MACE-MPA-0 (machine-learned potential) predicts that rutile SnO2 (P42/mnm) (+0.8% uniaxial strain along [001]) has an elastic strain energy of 0.645 meV/atom and a σ (uniaxial, tension positive) of 2.046 GPa. DFT-LDA gives CaSnZr2O6 (P4/mmm) (P = 4 GPa) a calculated band gap of 2.66 eV.